DFT results

We ran r2SCAN+rVV10 on K3AcSb2Se6 [C2/m] and found that its Ac-site V$_{zz}$ is 13.6 ×10²¹ V/m², its asymmetry parameter of the electric field gradient at Ac is 0.00, its Sb-site V$_{zz}$ is -1.12 ×10²¹ V/m², its asymmetry parameter of the electric field gradient at Sb is 0.05, its magnitude of C$_Q$(Sb) is 14.7 MHz and its highest zero-field quadrupole resonance frequency of the Sb nuclei is 4.40 MHz.

When CrNi$_6$Ga [P4/mmm, No. 123] is calculated with r2SCAN, the Cr-site V$_{zz}$ is 1.17 ×10²¹ V/m², the asymmetry parameter of the electric field gradient at Cr is 0.00, the magnitude of C$_Q$(Cr) is 4.25 MHz, the highest zero-field quadrupole resonance frequency of the Cr nuclei is 2.13 MHz, the Ga-site V$_{zz}$ is 0.12 ×10²¹ V/m² and the asymmetry parameter of the electric field gradient at Ga is 0.00.

When La11Zn4Al9 [Cmmm] is calculated with r2SCAN, the Zn-site V$_{zz}$ is 3.28 ×10²¹ V/m², the asymmetry parameter of the electric field gradient at Zn is 0.83, the magnitude of C$_Q$(Zn) is 9.68 MHz and the highest zero-field quadrupole resonance frequency of the Zn nuclei is 2.63 MHz.

When BaYPt$_2$ [P4/mmm, No. 123] is calculated with r2SCAN, the Ba-site V$_{zz}$ is -11.6 ×10²¹ V/m², the asymmetry parameter of the electric field gradient at Ba is 0.00, the magnitude of C$_Q$(Ba) is 66.0 MHz, the highest zero-field quadrupole resonance frequency of the Ba nuclei is 33.0 MHz, the Y-site V$_{zz}$ is 5.96 ×10²¹ V/m² and the asymmetry parameter of the electric field gradient at Y is 0.00.

We ran r2SCAN+rVV10 on Y2ScZrSb4 [P2/m] and found that its Sc-site V$_{zz}$ is 0.43 ×10²¹ V/m², its asymmetry parameter of the electric field gradient at Sc is 0.93, its magnitude of C$_Q$(Sc) is 2.30 MHz, its highest zero-field quadrupole resonance frequency of the Sc nuclei is 0.448 MHz, its Zr-site V$_{zz}$ is 1.21 ×10²¹ V/m² and its asymmetry parameter of the electric field gradient at Zr is 0.24.

We ran r2SCAN+rVV10 on Tl$_2$Ag$_2$TiS$_4$ [P4$_2$/mcm, No. 132] and found that its Tl-site V$_{zz}$ is -2.08 ×10²¹ V/m², its asymmetry parameter of the electric field gradient at Tl is 0.45, its Ag-site V$_{zz}$ is -4.62 ×10²¹ V/m², its asymmetry parameter of the electric field gradient at Ag is 0.14, its Ti-site V$_{zz}$ is -1.44 ×10²¹ V/m² and its asymmetry parameter of the electric field gradient at Ti is 0.00.

We ran r2SCAN on Ac$_3$Ga$_5$SnO$_{14}$ [P321, No. 150] and found that its Ac-site V$_{zz}$ is 22.5 ×10²¹ V/m², its asymmetry parameter of the electric field gradient at Ac is 0.31, its Sn-site V$_{zz}$ is -4.07 ×10²¹ V/m² and its asymmetry parameter of the electric field gradient at Sn is 0.00.

We ran r2SCAN on BiInF$_4$ [I4$_1$/amd, No. 141] and found that its Bi-site V$_{zz}$ is 1.14 ×10²¹ V/m², its asymmetry parameter of the electric field gradient at Bi is 0.00, its magnitude of C$_Q$(Bi) is 11.6 MHz, its highest zero-field quadrupole resonance frequency of the Bi nuclei is 1.94 MHz, its In-site V$_{zz}$ is 1.62 ×10²¹ V/m² and its asymmetry parameter of the electric field gradient at In is 0.00.

We ran r2SCAN+rVV10 on Rb$_2$BaInAs$_2$ [Pmc2$_1$, No. 26] and found that its Ba-site V$_{zz}$ is 15.0 ×10²¹ V/m², its asymmetry parameter of the electric field gradient at Ba is 0.20, its magnitude of C$_Q$(Ba) is 85.8 MHz, its highest zero-field quadrupole resonance frequency of the Ba nuclei is 43.2 MHz, its In-site V$_{zz}$ is -4.84 ×10²¹ V/m² and its asymmetry parameter of the electric field gradient at In is 0.85.

When Cs$_3$Br$_2$Cl [Immm, No. 71] is calculated with r2SCAN+rVV10, the Br-site V$_{zz}$ is 0.44 ×10²¹ V/m², the asymmetry parameter of the electric field gradient at Br is 0.85, the magnitude of C$_Q$(Br) is 3.25 MHz, the highest zero-field quadrupole resonance frequency of the Br nuclei is 1.81 MHz, the Cl-site V$_{zz}$ is 0.44 ×10²¹ V/m² and the asymmetry parameter of the electric field gradient at Cl is 0.74.

We ran r2SCAN on Sr2AgAl3Ge4 [P-4m2] and found that its Sr-site V$_{zz}$ is -1.07 ×10²¹ V/m², its asymmetry parameter of the electric field gradient at Sr is 0.57, its magnitude of C$_Q$(Sr) is 7.90 MHz, its highest zero-field quadrupole resonance frequency of the Sr nuclei is 1.28 MHz, its Ag-site V$_{zz}$ is -2.60 ×10²¹ V/m² and its asymmetry parameter of the electric field gradient at Ag is 0.00.

We ran r2SCAN on rutile SnO$_2$ and found that its Sn-site V$_{zz}$ is 5.41 ×10²¹ V/m², its asymmetry parameter of the electric field gradient at Sn is 0.71, its O-site V$_{zz}$ is -10.5 ×10²¹ V/m², its asymmetry parameter of the electric field gradient at O is 0.12, its magnitude of C$_Q$(O) is 6.48 MHz and its highest zero-field quadrupole resonance frequency of the O nuclei is 1.94 MHz.

When CaH$_2$P$_4$O$_{12}$ [P2$_1$/c, No. 14] is calculated with r2SCAN, the Ca-site V$_{zz}$ is 2.32 ×10²¹ V/m², the asymmetry parameter of the electric field gradient at Ca is 0.68, the magnitude of C$_Q$(Ca) is 2.29 MHz, the highest zero-field quadrupole resonance frequency of the Ca nuclei is 0.467 MHz, the H-site V$_{zz}$ is 2.39 ×10²¹ V/m² and the asymmetry parameter of the electric field gradient at H is 0.06.

When CuTiF6 [P-1] is calculated with r2SCAN+U, the Cu-site V$_{zz}$ is -28.5 ×10²¹ V/m², the asymmetry parameter of the electric field gradient at Cu is 0.10, the magnitude of C$_Q$(Cu) is 151 MHz, the highest zero-field quadrupole resonance frequency of the Cu nuclei is 75.8 MHz, the Ti-site V$_{zz}$ is -4.63 ×10²¹ V/m² and the asymmetry parameter of the electric field gradient at Ti is 0.10.

When CrTi3Te6 [R-3] is calculated with r2SCAN, the Cr-site V$_{zz}$ is -1.09 ×10²¹ V/m², the asymmetry parameter of the electric field gradient at Cr is 0.00, the magnitude of C$_Q$(Cr) is 3.94 MHz, the highest zero-field quadrupole resonance frequency of the Cr nuclei is 1.97 MHz, the Te-site V$_{zz}$ is 9.61 ×10²¹ V/m² and the asymmetry parameter of the electric field gradient at Te is 0.37.

We ran r2SCAN+U on TlPb$_2$PuCl$_8$ [P2/m, No. 10] and found that its Tl-site V$_{zz}$ is 5.36 ×10²¹ V/m², its asymmetry parameter of the electric field gradient at Tl is 0.21, its Pb-site V$_{zz}$ is -10.3 ×10²¹ V/m² and its asymmetry parameter of the electric field gradient at Pb is 0.67.

We ran r2SCAN+U on GdCr3(BO3)4 [R32] and found that its Gd-site V$_{zz}$ is -8.60 ×10²¹ V/m², its asymmetry parameter of the electric field gradient at Gd is 0.00, its magnitude of C$_Q$(Gd) is 264 MHz, its highest zero-field quadrupole resonance frequency of the Gd nuclei is 132 MHz, its Cr-site V$_{zz}$ is -0.90 ×10²¹ V/m² and its asymmetry parameter of the electric field gradient at Cr is 0.71.

We ran r2SCAN+U on LiUCl4 [I41/a] and found that its Li-site V$_{zz}$ is 0.069 ×10²¹ V/m², its asymmetry parameter of the electric field gradient at Li is 0.00, its magnitude of C$_Q$(Li) is 0.066 MHz, its highest zero-field quadrupole resonance frequency of the Li nuclei is 0.033 MHz, its Cl-site V$_{zz}$ is -5.36 ×10²¹ V/m² and its asymmetry parameter of the electric field gradient at Cl is 0.28.

When CoSnAs [Pmn2$_1$, No. 31] is calculated with r2SCAN, the Co-site V$_{zz}$ is 7.21 ×10²¹ V/m², the asymmetry parameter of the electric field gradient at Co is 0.94, the magnitude of C$_Q$(Co) is 73.2 MHz, the highest zero-field quadrupole resonance frequency of the Co nuclei is 14.2 MHz, the Sn-site V$_{zz}$ is -17.8 ×10²¹ V/m² and the asymmetry parameter of the electric field gradient at Sn is 0.08.

When CuRhSnS$_4$ [Imma, No. 74] is calculated with r2SCAN, the Cu-site V$_{zz}$ is 1.04 ×10²¹ V/m², the asymmetry parameter of the electric field gradient at Cu is 0.49, the magnitude of C$_Q$(Cu) is 5.52 MHz, the highest zero-field quadrupole resonance frequency of the Cu nuclei is 2.87 MHz, the Rh-site V$_{zz}$ is 2.53 ×10²¹ V/m² and the asymmetry parameter of the electric field gradient at Rh is 0.73.

When BiCr$_2$GeO$_8$ [Cmmm, No. 65] is calculated with r2SCAN+U, the Bi-site V$_{zz}$ is 26.8 ×10²¹ V/m², the asymmetry parameter of the electric field gradient at Bi is 0.33, the magnitude of C$_Q$(Bi) is 274 MHz, the highest zero-field quadrupole resonance frequency of the Bi nuclei is 45.2 MHz, the Cr-site V$_{zz}$ is -2.55 ×10²¹ V/m² and the asymmetry parameter of the electric field gradient at Cr is 0.67.

When TiNi [Pnma, No. 62] is calculated with r2SCAN, the Ti-site V$_{zz}$ is 3.49 ×10²¹ V/m², the asymmetry parameter of the electric field gradient at Ti is 0.85, the magnitude of C$_Q$(Ti) is 20.9 MHz, the highest zero-field quadrupole resonance frequency of the Ti nuclei is 4.12 MHz, the Ni-site V$_{zz}$ is 3.05 ×10²¹ V/m² and the asymmetry parameter of the electric field gradient at Ni is 0.40.

When Ca$_2$In$_3$ [Fdd2, No. 43] is calculated with r2SCAN, the Ca-site V$_{zz}$ is -0.25 ×10²¹ V/m², the asymmetry parameter of the electric field gradient at Ca is 0.29, the magnitude of C$_Q$(Ca) is 0.250 MHz and the highest zero-field quadrupole resonance frequency of the Ca nuclei is 0.053 MHz.

When Na$_2$PdSiP$_2$ [Ibam, No. 72] is calculated with r2SCAN, the P-site V$_{zz}$ is 3.98 ×10²¹ V/m² and the asymmetry parameter of the electric field gradient at P is 0.49.

We ran r2SCAN+U on Sn$_2$VF$_6$ [C2/c, No. 15] and found that its Sn-site V$_{zz}$ is -21.9 ×10²¹ V/m², its asymmetry parameter of the electric field gradient at Sn is 0.28, its V-site V$_{zz}$ is -1.54 ×10²¹ V/m², its asymmetry parameter of the electric field gradient at V is 0.09, its magnitude of C$_Q$(V) is 1.93 MHz and its highest zero-field quadrupole resonance frequency of the V nuclei is 0.414 MHz.

We ran r2SCAN on SrMg3Al [P21/m] and found that its Sr-site V$_{zz}$ is 3.23 ×10²¹ V/m², its asymmetry parameter of the electric field gradient at Sr is 0.04, its magnitude of C$_Q$(Sr) is 23.8 MHz, its highest zero-field quadrupole resonance frequency of the Sr nuclei is 3.97 MHz, its Al-site V$_{zz}$ is -0.85 ×10²¹ V/m² and its asymmetry parameter of the electric field gradient at Al is 0.88.

We ran r2SCAN+rVV10 on GeAs$_2$Se$_4$ [R$\bar{3}$m, No. 166] and found that its Ge-site V$_{zz}$ is 0.25 ×10²¹ V/m², its asymmetry parameter of the electric field gradient at Ge is 0.00, its magnitude of C$_Q$(Ge) is 1.18 MHz, its highest zero-field quadrupole resonance frequency of the Ge nuclei is 0.196 MHz, its As-site V$_{zz}$ is -0.90 ×10²¹ V/m² and its asymmetry parameter of the electric field gradient at As is 0.00.

We ran r2SCAN on AgGa$_{11}$Sn [C2/m, No. 12] and found that its Ag-site V$_{zz}$ is -4.61 ×10²¹ V/m², its asymmetry parameter of the electric field gradient at Ag is 0.29, its Sn-site V$_{zz}$ is 14.4 ×10²¹ V/m² and its asymmetry parameter of the electric field gradient at Sn is 0.58.

When C$_2$H$_5$O$_6$P [P2$_1$/c, No. 14] is calculated with r2SCAN+rVV10, the P-site V$_{zz}$ is -3.03 ×10²¹ V/m² and the asymmetry parameter of the electric field gradient at P is 0.80.

We ran r2SCAN on Y$_3$FeSn$_3$ [C2/m, No. 12] and found that its Fe-site V$_{zz}$ is 2.70 ×10²¹ V/m² and its asymmetry parameter of the electric field gradient at Fe is 0.92.

When LaYNi$_2$ [Amm2, No. 38] is calculated with r2SCAN, the La-site V$_{zz}$ is -5.14 ×10²¹ V/m², the asymmetry parameter of the electric field gradient at La is 0.15, the magnitude of C$_Q$(La) is 25.6 MHz, the highest zero-field quadrupole resonance frequency of the La nuclei is 5.47 MHz, the Y-site V$_{zz}$ is 2.35 ×10²¹ V/m² and the asymmetry parameter of the electric field gradient at Y is 0.98.

When RbKRuF$_6$ [P312, No. 149] is calculated with r2SCAN, the Rb-site V$_{zz}$ is 0.74 ×10²¹ V/m², the asymmetry parameter of the electric field gradient at Rb is 0.22, the magnitude of C$_Q$(Rb) is 2.39 MHz, the highest zero-field quadrupole resonance frequency of the Rb nuclei is 1.20 MHz, the K-site V$_{zz}$ is 2.50 ×10²¹ V/m² and the asymmetry parameter of the electric field gradient at K is 0.01.